First-principles data

## B2 AlNi (Pm-3m), (110) surface, 16.4 Å film
PET-OMat-S (machine-learned potential) results
surface energy per unit area: 1.57 J/m^2

## (100) TaW surface (Cmmm), 6.4 Å film
DFT-PBE results
remark: doubtful: it includes the strain energy of another functional's geometry
surface energy per unit area: 3.66 J/m^2